DFT results

initially clean Rh(111) after adsorption of 16.1 O atoms per nm², removal of one surface atom as RhO2(g), in-plane supercell area: 0.75 nm2 by r2SCAN+rVV10 (remark: not checked against measurements; an upper bound; its electronic state is in doubt; r2SCAN+rVV10's magnetism here may be an artefact) => lowest-energy removal cost among the sites examined, any ligands taken off the surface 5.00 eV
amorphous Al$_2$O$_3$ on (-201) β-Ga$_2$O$_3$, Ga atom (bonded to 1 H at 1.58 Å and 3 O at 1.88 to 1.93 Å; bonded to the added H; 0.2 Å into the β-Ga2O3 from the interface) at interstitial H (charge -1; 1.1 Å into the amorphous Al2O3 from the interface) in a stack by PBEsol ΔSCF on HSE06 geometries (remark: atoms' shifts narrowly missed their lab check; one small model of the interface; the glass has partly ordered) => ΔE$_B$(Ga 2p) relative to the same atom in the defect-free system -1.14 eV, Ga 2p initial-state shift referenced to the same atom without the defect -0.90 eV, final-state (screening) contribution to the Ga 2p binding energy shift relative to the same atom in the defect-free structure -0.24 eV